First-principles data

[hybrid DFT (HSE06)] Fe4Pd3Pt2 (space group Imm2, orthorhombic) (remark: doubtful: it includes the strain energy of another functional's geometry): enthalpy of mixing ΔH_mix from the I4/mmm end members Fe4Pd5 and Fe4Pt5 = -25.30 meV atom⁻¹
[EAM (force field)] Fe4Pd2Pt3 (space group Fmm2, orthorhombic) (remark: doubtful: the cell and its end members may not have kept one structure): enthalpy of mixing ΔH_mix from the I4/mmm end members Fe4Pd5 and Fe4Pt5 = 21.36 meV atom⁻¹